| Compound | Space group | Theory | Result |
|---|---|---|---|
| W$_2$MoMn$_5$B$_2$ | P4/mbm, No. 127 | r2SCAN | tungsten electric field gradient (V$_{zz}$) 7.19 ×10²¹ V/m²; η of the EFG at W 0.33; molybdenum electric field gradient (V$_{zz}$) -6.51 ×10²¹ V/m²; η of the EFG at Mo 0.05; size of the Mo NMR quadrupolar coupling C$_Q$ 3.46 MHz; highest ν$_{NQR}$(Mo) 1.04 MHz |
| SrPdNpSe$_3$ | P2$_1$/m, No. 11 | r2SCAN+rVV10 | strontium electric field gradient (V$_{zz}$) 2.09 ×10²¹ V/m²; η of the EFG at Sr 0.51; size of the Sr NMR quadrupolar coupling C$_Q$ 15.4 MHz; highest ν$_{NQR}$(Sr) 2.52 MHz |
| Lu2WO6 | P2/c | r2SCAN | tungsten electric field gradient (V$_{zz}$) -27.3 ×10²¹ V/m²; η of the EFG at W 0.33 |
| SrMgCu2Ga2 | P-3m1 | r2SCAN | gallium electric field gradient (V$_{zz}$) 4.51 ×10²¹ V/m²; η of the EFG at Ga 0.00; size of the Ga NMR quadrupolar coupling C$_Q$ 18.7 MHz; highest ν$_{NQR}$(Ga) 9.33 MHz |